First-principles data

[r2SCAN meta-GGA] Ba7Ta3O15 in P1: cell volume per atom = 16.6 Å3/atom
[r2SCAN meta-GGA] SiC in P63mc, Te migration by the vacancy mechanism, 4H, on Si's site, paired with a vacancy of Si, charge -2: (0 0 1) in-plane migration barrier = 4.37 eV, energy at the top of the highest solute-atom jump = 2.14 eV, three-dimensional diffusion barrier (upper limit) = 4.99 eV
[r2SCAN+U+rVV10] NiI2 in R-3m, no. 166: χ (monolayer) = 4.41 eV, net magnetisation M of the isolated layer = 2 μB per formula unit, out-of-plane distance between a layer's outermost nuclei = 3.11 Å, strain ε of the layer when freed from the bulk = 0.0 %, interlayer d-spacing of the bulk = 6.64 Å, shortest interlayer contact distance d_min = 4.21 Å
[HSE06 hybrid DFT] B3 AlAs, Te-vacancy pair (TeAs–VAs) (remark: the host may rearrange around Te_As–v_As(-1); Te_As–v_As can rearrange into a lower defect): pairing energy (Te_As⁺ + V_As⁻ + e⁻ ⇌ (Te_As-V_As)⁻, energy cost of separating the pair) = 0.98 eV
[r2SCAN meta-GGA] wurtzite GaN in P63mc, Ca on Ga's site next to interstitial Ga: trap level E_t − E_v (2+/0) = 2.46 eV
[r2SCAN with HSE06 band edges] Li4WO5 in P-1, Nb on W's site: acceptor ionization energy (0/−) = 1.45 eV, trap depth E_c − E_t (0/−) = 3.61 eV
[r2SCAN meta-GGA] TbAgPb in P63mc, no. 186, S at infinite dilution (remark: it replaces Pb; with a chemical potential of -0.69 eV for the replaced atom): solution energy E_sol (elemental solute reference) = -0.89 eV
[r2SCAN+rVV10 with HSE06 band edges] orpiment (As2S3), substitutional P impurity at the S site (PS), at (0.17, 0.1, 0.15) on a 4e lattice site: number of unpaired electrons (q = +1) = 0.00, number of unpaired electrons (q = 0) = 1, number of unpaired electrons (q = -1) = 0.00
[r2SCAN meta-GGA] wurtzstannite Cu2ZnGeS4(120) surface, CuS termination above ZnS and CuS, from the bulk band edges: E_vac − E_CBM = 3.99 eV
[r2SCAN meta-GGA] ScNiAl2 in Cmcm, neutral Al vacancy, Al-rich: formation energy of the unrelaxed defect = 3.05 eV, total moment difference (final − initial) = 0.0 Bohr magnetons
[r2SCAN+rVV10 with HSE06 band edges] SrSeO3 in P21/c, no. 14, substitutional S impurity at the O site (SO), at (0.35, -0.06, 0.77) on a 4e lattice site (remark: further charges may be stable): trap level E_t − E_v (+/0) = 1.02 eV, donor ionization energy (+/0) = 4.86 eV
[r2SCAN meta-GGA] CdGaAsS(11-20) surface in R3m, no. 160, CdGaAsS termination above CdGaAsS, from the bulk band edges: E_vac − E_CBM = 4.46 eV